acid ionization [Pd(C<sub>2</sub>O<sub>4</sub>)(H<sub>2</sub>O)<sub>2</sub>](aq) ⇌ H⁺(aq) + [Pd(C<sub>2</sub>O<sub>4</sub>)(OH)(H<sub>2</sub>O)]⁻(aq), ligand, in any protonation state: oxalate / ωB97M-V/SMD//B3LYP-D4 with no outer waters and a literature proton hydration energy (remark: this method missed its lab check; the method's mean absolute error on like measurements is 4.1 log units) / negative base-10 logarithm of the acid dissociation constant at 25 °C: 4.3 / standard Gibbs energy of reaction (Δ<sub>r</sub>G°) at 25 °C: 24.4 kJ/mol